First-principles data

clean (110) surface of tungsten, dimethylbis(methylcyclopentadienyl)hafnium adsorbed, A = 1.13 nm² per cell / transition-state theory on optB88-vdW//r2SCAN+rVV10 (remark: not checked against measurements; crowded by its periodic images; the adsorbed molecule has a nearly broken bond) / Arrhenius desorption activation energy of the intact molecule at 250 °C 2.13 eV / log10 of the rate coefficient for molecular desorption in s⁻¹ at 150 °C -4.9 / log10 of the rate coefficient for molecular desorption in s⁻¹ at 250 °C 0.0 / log10 of the rate coefficient for molecular desorption in s⁻¹ at 350 °C 3.2 / log10 of the rate coefficient for molecular desorption in s⁻¹ at 450 °C 5.6
amorphous SiO₂ surface with an OH density of 4.1 nm⁻², H2O adsorbed on a full inhibitor layer of benzotriazole (bound by benzotriazole + OH* → C6H4N3* + H2O; 2.1 per nm²), A = 1.45 nm² per cell / transition-state theory on optB88-vdW//r2SCAN+rVV10 (remark: r2SCAN+rVV10 missed its lab check on layers' densities and losses; one patch of a glass that a learned potential made; the slab has a lower form) / Arrhenius desorption activation energy of the intact molecule at 250 °C 0.58 eV / log10 of the rate coefficient for molecular desorption in s⁻¹ at 150 °C 9.7 / log10 of the rate coefficient for molecular desorption in s⁻¹ at 250 °C 11.0 / log10 of the rate coefficient for molecular desorption in s⁻¹ at 350 °C 11.9 / log10 of the rate coefficient for molecular desorption in s⁻¹ at 450 °C 12.5
bare Ru(0001), 1,2,4-triazole adsorbed, 1.01 nm² cell / transition-state theory on r2SCAN+rVV10 / Arrhenius desorption activation energy of the intact molecule at 250 °C 1.60 eV / log10 of the frequency factor for molecular desorption in s⁻¹ at 250 °C 18.2 / log10 of the rate coefficient for molecular desorption in s⁻¹ at 150 °C -0.9 / log10 of the rate coefficient for molecular desorption in s⁻¹ at 250 °C 2.8 / log10 of the rate coefficient for molecular desorption in s⁻¹ at 350 °C 5.2 / log10 of the rate coefficient for molecular desorption in s⁻¹ at 450 °C 7.0
amorphous Al₂O₃ surface with an OH density of 7.2 nm⁻², MoCl5 adsorbed on a full inhibitor layer of hexanethiol (bound by HexSH + OH* → C6H13S* + H2O; 4.5 per nm²), less one molecule per cell,, A = 1.11 nm² per cell / transition-state theory on rev-vdW-DF2//r2SCAN+rVV10 (remark: not checked against measurements; one patch of a glass that a learned potential made; the slab has a lower form; with estimated vibrations) / Arrhenius desorption activation energy of the intact molecule at 400 °C 0.57 eV / log10 of the rate coefficient for molecular desorption in s⁻¹ at 250 °C 11.0 / log10 of the rate coefficient for molecular desorption in s⁻¹ at 400 °C 12.3 / log10 of the rate coefficient for molecular desorption in s⁻¹ at 550 °C 13.1
clean (111) surface of copper, tetrakis(dimethylamido)hafnium adsorbed on a full inhibitor layer of pyrrole (bound by pyrrole → C4H4N* + ½ H2; 4.0 per nm²), less one molecule per cell,, A = 1.48 nm² per cell / transition-state theory on r2SCAN+rVV10 (remark: not checked against measurements; the inhibitors move aside, over an unknown barrier; with estimated vibrations) / Arrhenius desorption activation energy of the intact molecule at 250 °C 1.22 eV / log10 of the frequency factor for molecular desorption in s⁻¹ at 250 °C 22.3 / log10 of the rate coefficient for molecular desorption in s⁻¹ at 150 °C 7.8 / log10 of the rate coefficient for molecular desorption in s⁻¹ at 250 °C 10.6 / log10 of the rate coefficient for molecular desorption in s⁻¹ at 350 °C 12.4
amorphous Ta₂O₅ surface with an OH density of 4.7 nm⁻², bis(ethylcyclopentadienyl)ruthenium adsorbed on a full inhibitor layer of acetylacetone (enol) (bound by Hacac + OH* → C5H7O2* + H2O; 3.1 per nm²), A = 1.27 nm² per cell / transition-state theory on ωB97M-V//r2SCAN+rVV10 (remark: not checked against measurements; crowded by its periodic images; one patch of a glass that a learned potential made; the slab has a lower form; with estimated vibrations) / Arrhenius desorption activation energy of the intact molecule at 250 °C 0.97 eV / log10 of the rate coefficient for molecular desorption in s⁻¹ at 150 °C 6.7 / log10 of the rate coefficient for molecular desorption in s⁻¹ at 250 °C 8.9 / log10 of the rate coefficient for molecular desorption in s⁻¹ at 350 °C 10.4
amorphous Si₃N₄ film surface with NH₂ and NH site densities of 4.3 and 4.3 nm⁻², respectively, (cyclopentadienyl)tris(dimethylamido)zirconium adsorbed, A = 1.16 nm² per cell / transition-state theory on ωB97M-V//r2SCAN+rVV10 (remark: not checked against measurements; one patch of a glass that a learned potential made; the slab has a lower form) / Arrhenius desorption activation energy of the intact molecule at 250 °C 1.10 eV / log10 of the rate coefficient for molecular desorption in s⁻¹ at 150 °C 5.9 / log10 of the rate coefficient for molecular desorption in s⁻¹ at 250 °C 8.5 / log10 of the rate coefficient for molecular desorption in s⁻¹ at 350 °C 10.1 / log10 of the rate coefficient for molecular desorption in s⁻¹ at 450 °C 11.3
clean (110) surface of molybdenum, isopropoxodimethylaluminium adsorbed, A = 1.12 nm² per cell / transition-state theory on optB88-vdW//r2SCAN+rVV10 (remark: not checked against measurements) / Arrhenius desorption activation energy of the intact molecule at 250 °C 2.47 eV / log10 of the rate coefficient for molecular desorption in s⁻¹ at 150 °C -9.2 / log10 of the rate coefficient for molecular desorption in s⁻¹ at 250 °C -3.6 / log10 of the rate coefficient for molecular desorption in s⁻¹ at 350 °C 0.2 / log10 of the rate coefficient for molecular desorption in s⁻¹ at 450 °C 2.9
clean TiN (100) facet, WCl5 adsorbed on a full inhibitor layer of acetic acid (bound by AcOH → C2H3O2* + ½ H2; 5.6 per nm²), A = 1.78 nm² per cell / transition-state theory on r2SCAN+rVV10 (remark: not checked against measurements; each molecule is taken to wait as the bound ion; the adsorbed precursor is ionized, so this holds only at about one per cell; with estimated vibrations) / Arrhenius desorption activation energy of the intact molecule at 400 °C 1.29 eV / log10 of the frequency factor for molecular desorption in s⁻¹ at 400 °C 17.0 / log10 of the rate coefficient for molecular desorption in s⁻¹ at 250 °C 4.5 / log10 of the rate coefficient for molecular desorption in s⁻¹ at 400 °C 7.3 / log10 of the rate coefficient for molecular desorption in s⁻¹ at 550 °C 9.0
amorphous HfO₂ surface with an OH density of 6.7 nm⁻², trichloro(cyclopentadienyl)hafnium adsorbed on a full inhibitor layer of bis(dimethylamino)dimethylsilane (bound by SiMe2(NMe2)2 + H* → SiC4H12N* + C2H7N; 1.7 per nm²), less one molecule per cell,, A = 1.19 nm² per cell / transition-state theory on ωB97M-V//r2SCAN+rVV10 (remark: not checked against measurements; one patch of a glass that a learned potential made; with estimated vibrations) / Arrhenius desorption activation energy of the intact molecule at 250 °C 1.35 eV / log10 of the rate coefficient for molecular desorption in s⁻¹ at 150 °C 3.7 / log10 of the rate coefficient for molecular desorption in s⁻¹ at 250 °C 6.8 / log10 of the rate coefficient for molecular desorption in s⁻¹ at 350 °C 8.9